First-principles data

Crystal & Symmetry & Method & Density ρ [g/cm³] & Average nearest-neighbor distance [angstrom] & Length of lattice vector a [angstrom] & Cell parameter along the c axis [angstrom] & Ga-site bond length averaged over the 18 nearest neighbours [angstrom] \\
\hline
GaC$_{6}$ & P6/mmm, #191 & DFT-PBE & 2.322 & 1.722 & 4.270 & 6.422 & 3.765 \\